Formula, Space group, Case, Functional, Remark, Result
Fe1 Ir2 Mg1(110) surface, "Fm-3m, No. 225", 8.5 Å thick film, MVS, -, theoretical band gap 0.00 eV
Cu1 In1 Sc1(11-20) surface, "P6_3/mmc, No. 194", 4.5 Å thick film, HSE06, doubtful: it includes the strain energy of another functional's geometry, surface energy 1.25 J/m²